Simulation summary

The (100) surface of Zr8Au (I4/mmm) (4.8 Å film) was studied in HISS, where its average DOS within approximately ±0.2 eV of the Fermi level equals 0.949 states/eV per atom.
Within rev-vdW-DF2, the (100) surface of Y3AsS2 (Immm) (7.9 Å film) is found to have an average DOS within approximately ±0.2 eV of the Fermi level of 0.538 states/eV per atom.